1. the gas-phase dissociative ionization e⁻ + Al(CH2tBu)Cl2 → AlCl2 + CH2tBu⁺ (rearranged) + 2 e⁻: B2GP-PLYP-D3(BJ)//ωB97X-D3(BJ) (remark: not checked against measurements) thermochemical threshold energy at 0 K 9.84 eV
2. gaseous ReOF5, name: pentafluorooxorhenium: PBE0-D3(BJ)//ωB97X-D3(BJ) (remark: not checked against measurements) vertical ionization energy 14.30 eV, adiabatic ionization energy 12.84 eV, vertical electron affinity 4.06 eV, adiabatic electron affinity 4.41 eV, anion vertical detachment energy 4.88 eV